According to r2SCAN+rVV10, the band of the scissor of NH2 bonded to Hf and Si (mixed with the scissor of NH2 bonded to Hf; scissor of NH2 bonded to Si; 2 modes per cell) at the reacting site after the step N-HfCl(NH2)2* + NH3 → N-Hf(NH2)3* + HCl (earlier: HfCl4 binds at N-H and loses Cl as HCl, then NH3 replaces the grafted group's Cl with NH2, releasing HCl (twice)) on β-Si3N4(0001) with 6.0 NH2 and 6.0 NH per nm² (1.5 nm² cell) (remark: the product may have lower forms) has a contribution of the assigned motion to the band of 52 %.